According to r2SCAN meta-GGA, ordered Al$_{0.25}$In$_{0.25}$Ga$_{0.5}$P$_{0.75}$Sb$_{0.25}$ [Pm] has an energy of mixing ΔE$_{mix}$ (reference states: In$_2$Ga$_2$P$_3$Sb and Al$_2$Ga$_2$P$_3$Sb, both in space group R3m) of -2.018 meV per atom.
According to optB88-vdW, ordered Al$_{0.375}$In$_{0.125}$Ga$_{0.5}$P$_{0.75}$Sb$_{0.25}$ [Pm] (remark: doubtful: it includes the strain energy of another functional's geometry) has an energy of mixing ΔE$_{mix}$ (reference states: In$_2$Ga$_2$P$_3$Sb and Al$_2$Ga$_2$P$_3$Sb, both in space group R3m) of 1.735 meV per atom.